DFT results

## the gas-phase reaction Al(CH3CH(CH2)CH3)2(CH3) → AlH(CH3CH(CH2)CH3)(CH3) + CH3C(CH2)CH3
CCSD(T)//PBE0-D3(BJ) results
remark: the same calculation in ωB97M-V missed its lab check on main-group barriers
Eyring activation enthalpy at 298 K (single step): 108.6 kJ mol⁻¹

## gas-phase reaction Al(CH3CH(CH3)O)(CH3)2 + SiH(NH2)3 → AlH(CH3)2 + Si(NH2)3(OCH(CH3)2), second reactant: a molecular model of a hydride on nitride; surface modeled: silicon nitride
PBE0-D3(BJ)//ωB97X-D3(BJ) results
remark: not checked against measurements; the saddle lies below the separated products
enthalpy barrier at 298 K with respect to the free reactants on the singlet potential energy surface: -16.3 kJ mol⁻¹

## gas-phase reaction ZrMe4 + H2O → ZrMe3(OH) + CH4
CCSD(T)//PBE0-D3(BJ) results
remark: not checked against measurements; the reactants first form a complex; the barrier from the reactants' complex may be much higher
one-step barrier height in enthalpy at 298 K with respect to the free reactants: -12.6 kJ mol⁻¹

## gas-phase reaction SeH(CF3) → Se + CHF3
CCSD(T)//ωB97M-V results
remark: not checked against measurements; the products need a change of spin
one-step enthalpy of the transition state relative to the reactants at 298 K: 260.9 kJ mol⁻¹

## gas-phase reaction HfCl4 + C6H5OH → Hf(OC6H5)Cl3 + HCl, second reactant: a molecular model of a phenolic hydroxyl; surface modeled: an oxidised carbon mask, or a resist
r2SCAN-D4//ωB97X-D3(BJ) results
remark: not checked against measurements; the saddle lies below the separated products
enthalpy barrier at 298 K with respect to the free reactants on the singlet potential energy surface: 1.3 kJ mol⁻¹

## MoO2Br2 + SiH2Cl2 → MoH(O)2Br + SiHBrCl2 (gas-phase ligand exchange)
CCSD(T)//ωB97X-D3(BJ) results
remark: not checked against measurements; its basis overbinds saddles with such heavy atoms, so the barrier is probably too low
enthalpy barrier at 298 K with respect to the free reactants on the singlet potential energy surface: 103.2 kJ mol⁻¹

## gas-phase reaction Be(OtBu)2 → Be(OH)(OtBu) + Me2C=CH2
PBE0-D3(BJ) results
remark: not checked against measurements
one-step enthalpy of the transition state relative to the reactants at 298 K: 250.1 kJ mol⁻¹
activation entropy ΔS‡ at T = 298 K and p = 1 bar for a single step: 11 J/(mol K)

## gas-phase reaction BiH3 + NH3 → BiH2(NH2) + H2
CCSD(T)//PBE0-D3(BJ) results
remark: not checked against measurements; the barrier from the reactants' complex may be much higher
one-step barrier height in enthalpy at 298 K with respect to the free reactants: 181.7 kJ mol⁻¹

## the gas-phase reaction Be(OiPr)2 → Be(OH)(OiPr) + propene
ωB97M-V//PBE0-D3(BJ) results
remark: not checked against measurements
one-step enthalpy of the transition state relative to the reactants at 298 K: 262.9 kJ mol⁻¹
single-step Gibbs free energy barrier at 298 K and 1 bar: 262 kJ mol⁻¹
single-step Gibbs free energy barrier at 500 K and 1 bar: 261 kJ mol⁻¹
single-step Gibbs free energy barrier at 700 K and 1 bar: 259 kJ mol⁻¹

## the gas-phase reaction Ni(acac)2 → Ni(acac)(CH3) + CH3C(O)CHCO, acac: acetylacetonate
r2SCAN+rVV10//PBE0-D3(BJ) results
remark: the same calculation in ωB97M-V missed its lab check on main-group barriers; the saddle lies below the separated products; a ground state's spin is unsure; a bond opens before this saddle, over an unknown barrier; the products need a change of spin
Eyring activation enthalpy at 298 K (single step): 166.3 kJ mol⁻¹

## the gas-phase reaction W(OtBu)6 + H2O → W(OH)(OtBu)5 + tBuOH
PBE0-D3(BJ) results
remark: not checked against measurements; the barrier from the reactants' complex may be much higher
one-step barrier height in enthalpy at 298 K with respect to the free reactants: 162.0 kJ mol⁻¹
ΔS‡ (298 K, 1 bar), one step, relative to separated reactants: -193 J/(mol K)

## gas-phase reaction SiH(CH3)3 + N2H4 → Si(CH3)3(NHNH2) + H2
PBE0-D3(BJ)//ωB97X-D3(BJ) results
remark: the same calculation in ωB97M-V missed its lab check on activation energies
enthalpy barrier at 298 K with respect to the free reactants on the singlet potential energy surface: 151.5 kJ mol⁻¹

## gas-phase reaction TiCl3(NHMe) → TiHCl3 + HN=CH2
ωB97M(2)//PBE0-D3(BJ) results
remark: not checked against measurements; the saddle lies below the separated products
one-step enthalpy of the transition state relative to the reactants at 298 K: 211.9 kJ mol⁻¹

## gas-phase reaction Si(CH3)3(NHSi(CH3)3) + SiH(OSiH3)3 → Si(CH3)3(Si(OSiH3)3) + Si(CH3)3(NH2), second reactant: a molecular model of a hydride; surface modeled: silica
PW6B95-D3(BJ)//ωB97X-D3(BJ) results
remark: not checked against measurements
enthalpy barrier at 298 K with respect to the free reactants on the singlet potential energy surface: 209.7 kJ mol⁻¹

## gas-phase reaction SiEt4 + H2O → SiEt3(OH) + C2H6
PBE0-D3(BJ) results
remark: not checked against measurements; the barrier from the reactants' complex may be much higher
one-step barrier height in enthalpy at 298 K with respect to the free reactants: 197.9 kJ mol⁻¹
ΔS‡ (298 K, 1 bar), one step, relative to separated reactants: -151 J/(mol K)

## Ga(CH3)3 + BCl3 → Ga(CH3)2Cl + BCl2CH3 (gas-phase ligand exchange)
PBE0-D3(BJ)//ωB97X-D3(BJ) results
remark: not checked against measurements
enthalpy barrier at 298 K with respect to the free reactants on the singlet potential energy surface: 16.0 kJ mol⁻¹

## gas-phase reaction HfCpCl3 + Si(OCH3)(OSiH3)3 → Hf(OSi(OSiH3)3)Cl3 + cyclo[CH(CH3)CHCHCHCH], second reactant: a molecular model of a methoxy group; surface modeled: silica
PW6B95-D3(BJ)//ωB97X-D3(BJ) results
remark: not checked against measurements; another of the model's groups binds in the highest saddle, which may lie too low
enthalpy barrier at 298 K with respect to the free reactants on the singlet potential energy surface: 217.6 kJ mol⁻¹

## gas-phase reaction Al(CH3)ClF → AlCl + CH3F
r2SCAN-D4//PBE0-D3(BJ) results
remark: the same calculation in ωB97M-V missed its lab check on main-group barriers; the program warned about an electronic state
Eyring activation enthalpy at 298 K (single step): 424.0 kJ mol⁻¹

## addition reaction MoO2F2 + HCl → MoO(OH)ClF2 in the gas phase
CCSD(T)//ωB97X-D3(BJ) results
remark: not checked against measurements; part of the path wasn't followed, so the barrier may be higher; its basis overbinds saddles with such heavy atoms, so the barrier is probably too low
enthalpy barrier at 298 K with respect to the free reactants on the singlet potential energy surface: 58.8 kJ mol⁻¹

## gas-phase reaction Si(CH3)3(N(C(CH3)(NCH3))(CH3)) → HMe-amd + Si(CH2)(CH3)2, HMe-amd: N,N'-dimethylacetamidine
PBE0-D3(BJ) results
remark: the same calculation in ωB97M-V missed its lab check on main-group barriers; the saddle lies below the separated products
Eyring activation enthalpy at 298 K (single step): 259.9 kJ mol⁻¹
one-step entropy of activation (298 K, 1 bar): -12 J/(mol K)

## the gas-phase reaction SiMe3(NHSiMe3) + HF → SiMe3F + SiMe3(NH2)
PBE0-D3(BJ) results
remark: not checked against measurements; the barrier from the reactants' complex may be much higher
one-step barrier height in enthalpy at 298 K with respect to the free reactants: 40.6 kJ mol⁻¹
ΔS‡ (298 K, 1 bar), one step, relative to separated reactants: -154 J/(mol K)

## gas-phase reaction Sc(Me-amd)3 → Sc(CH3NC(CH3)NCH2)(Me-amd) + HMe-amd, HMe-amd: N,N'-dimethylacetamidine, Me-amd: N,N'-dimethylacetamidinate
ωB97M-V//PBE0-D3(BJ) results
remark: this method missed its lab check on main-group barriers; the saddle lies below the separated products; a bond opens before this saddle, over an unknown barrier
Eyring activation enthalpy at 298 K (single step): 212.3 kJ mol⁻¹

## gas-phase reaction TaEt5 → TaHEt4 + C2H4
PBE0-D3(BJ)//ωB97M-V results
remark: not checked against measurements; the saddle lies below the separated products
one-step enthalpy of the transition state relative to the reactants at 298 K: 102.3 kJ mol⁻¹

## gas-phase reaction BiH2(NEt2) → BiH3 + EtN=CHMe
PBE0-D3(BJ) results
remark: not checked against measurements
one-step enthalpy of the transition state relative to the reactants at 298 K: 235.4 kJ mol⁻¹
activation entropy ΔS‡ at T = 298 K and p = 1 bar for a single step: -1 J/(mol K)